At the DFT-r2SCAN level, hexagonal Ni₃AuSn₂ in P6₃/mmc, No. 194 (biaxially strained by +1.5% in the (0001) plane) shows a N(E) within ~0.4 eV of E_F of 0.531 states/eV per atom, a strain energy per atom of 6.081 meV atom⁻¹ and a mean in-plane normal stress in the tension-positive convention of 3.905 GPa.